K5Cl4Br (R-3m, No. 166) by DFT (PBE) => calculated bandgap energy 4.70 eV